r²SCAN run on tetragonal YbF2 (space group P4_2/mnm, No. 136), without spin polarization finished: volume = 17 Å³/atom